DFT results

| Compound | System | Functional | Remark | Result |
|---|---|---|---|---|
| amorphous HfO$_2$ film surface with an areal OH density of 6.7/nm² | reaction O-H* + HfCp(OMe)3 → O-Hf(C5H5)(OMe)2* + MeOH (HfCp(OMe)3 = (cyclopentadienyl)trimethoxohafnium) at a full inhibitor layer of aniline (bound by aniline + OH* → C6H6N* + H2O; 4.2 per nm²), lateral cell area 1.19 nm², under 10 Pa of gas | transition-state theory on rev-vdW-DF2//r2SCAN+rVV10 | not checked against measurements; a surface atom is drawn up, over an unknown barrier; an unconfirmed saddle; one patch of a glass that a learned potential made; with estimated vibrations | lg(k/s⁻¹) for the reaction starting from the adsorbed state, 250 °C -12.9 |
| clean Ru(10$\bar{1}$0) | tetrakis(dimethylamido)hafnium adsorbed on a full inhibitor layer of (dimethylamino)trimethylsilane (bound by SiMe3(NMe2) → SiC5H14N* + ½ H2; 2.2 per nm²), lateral cell area 0.92 nm², under 10 Pa of gas | transition-state theory on rev-vdW-DF2//r2SCAN+rVV10 | not checked against measurements; crowded by its periodic images; its electronic state is in doubt; r2SCAN+rVV10's magnetism here may be an artefact; the inhibitors move aside, over an unknown barrier; with estimated vibrations | lg θ$_{eq}$ for molecular adsorption at 250 °C, with no reactions considered -7.2 |
| silicon (100)-(2×1) surface in which every dimer carries one NH$_2$ group and one hydrogen atom (NH$_2$ always on the same side of the row) | reaction N-H* + Hf(NMe2)4 → N-Hf(NMe2)3* + HNMe2 (Hf(NMe2)4 = tetrakis(dimethylamido)hafnium) at a full inhibitor layer of butanethiol (bound by BuSH + NH2* → C4H9S* + NH3; 3.4 per nm²), less one molecule per cell,, lateral cell area 1.18 nm², under 10 Pa of gas | transition-state theory on r2SCAN+rVV10 | not checked against measurements; an unconfirmed saddle; the separated products may be too high; with estimated vibrations | log10 of the net rate per site in s⁻¹ at 150 °C, ignoring competing reactions -6.7; log10 of the net rate per site in s⁻¹ at 250 °C, ignoring competing reactions -6.7; log10 of the net rate per site in s⁻¹ at 350 °C, ignoring competing reactions -6.7 |
| Si0.5Ge0.5(100), with OH on each dimer's Si and H on its Ge, on alternate sides of the row | bis(ethylcyclopentadienyl)ruthenium adsorbed, 1.22 nm² cell | HSE06-D3(BJ)//r2SCAN+rVV10 | not checked against measurements; one random arrangement of the alloy | adsorption energy of the intact molecule, negative when bound -1.07 eV |
| clean distorted cubic-phase TaN(100) | reaction [C2H3O2]* + Ta(NMe2)5 → NMe2* + [C2H3O2]Ta(NMe2)4* (Ta(NMe2)5 = pentakis(dimethylamido)tantalum) at a full inhibitor layer of acetic acid (bound by AcOH → C2H3O2* + ½ H2; 5.2 per nm²), lateral cell area 1.54 nm², under 10 Pa of gas | transition-state theory on r2SCAN+rVV10 | not checked against measurements; a structure isn't fully relaxed; from a constrained structure, not a true saddle; its electronic state is in doubt; the ideal slab's distortion is peculiar to this cell; with estimated vibrations | Arrhenius E$_a$ of the reaction from the adsorbed state at 250 °C 4.00 eV; log10 A (s⁻¹), reaction from the adsorbed state, 250 °C 10.2; lg(k/s⁻¹) for the reaction starting from the adsorbed state, 250 °C -28.3 |
| bare C54-phase TiSi$_2$(001) | reaction MoCl5 → MoCl4* + Cl* at a full inhibitor layer of ethanol (bound by EtOH → C2H5O* + H*; 5.1 per nm²), in-plane cell area 1.57 nm² | r2SCAN+rVV10 | the inhibitors move aside, over an unknown barrier; the slab has a lower form | q$_{Bader}$ of the reacting Ti atom at the transition state 1.49 e; q$_{Bader}$ of the reacting Si atom at the transition state -0.47 e; q$_{Bader}$ of the reacting Mo atom at the transition state 1.26 e; q$_{Bader}$ of the reacting Cl atom at the transition state -0.59 e |
| clean (100)-oriented TiN surface | reaction C4H7O2* + H2 → nPrCOOH + H* at a full inhibitor layer of butanoic acid (bound by nPrCOOH → C4H7O2* + ½ H2; 5.6 per nm²), lateral cell area 1.78 nm², under 10 Pa of gas | transition-state theory on r2SCAN+rVV10 | this method missed its lab check on layers' densities and losses; other bonds change too; the loss may only thin the layer | log10 of the net rate per site in s⁻¹ at 150 °C, ignoring competing reactions -28.0; log10 of the net rate per site in s⁻¹ at 250 °C, ignoring competing reactions -22.0; log10 of the net rate per site in s⁻¹ at 350 °C, ignoring competing reactions -18.0; log10 of the net rate per site in s⁻¹ at 450 °C, ignoring competing reactions -15.1 |
| amorphous SiO$_2$ film surface with an areal OH density of 4.1/nm² | HfCl4 adsorbed on a full inhibitor layer of benzoic acid (bound by PhCOOH + OH* → C7H5O2* + H2O; 3.4 per nm²), less one molecule per cell,, in-plane cell area 1.45 nm² | transition-state theory on rev-vdW-DF2//r2SCAN+rVV10 | not checked against measurements; one patch of a glass that a learned potential made; the slab has a lower form; with estimated vibrations | E$_a$(molecular desorption, 250 °C) in the Arrhenius rate law 1.33 eV; common logarithm of k$_{des}$ in s⁻¹ for the molecularly adsorbed species leaving intact at 150 °C 2.4; common logarithm of k$_{des}$ in s⁻¹ for the molecularly adsorbed species leaving intact at 250 °C 5.5; common logarithm of k$_{des}$ in s⁻¹ for the molecularly adsorbed species leaving intact at 350 °C 7.5 |